We ran r2SCAN on the titanium gallium carbide Ti10Ga6C [P-31m, trigonal] and found that its average Bader volume of Ti is 11.7 Å^3, its average Bader volume of Ga is 22.3 Å^3 and its average Bader volume of C is 14.1 Å^3.

We ran r²SCAN+rVV10 shifted to the HSE06 gap on Ba2SiSe2S2 [P21/m, monoclinic] and found that its direct absorption onset at α = 1 μm⁻¹ is 4.03 eV, its theoretical excess of the optical onset over the energy gap is 0.32 eV, its direct absorption onset at α = 10 μm⁻¹ is 4.33 eV, its linear absorption coefficient (direct transitions, 589 nm) is 0.00 per μm and its ideal solar cell efficiency for a 0.5 μm thick absorber with direct absorption only is 0.1 %.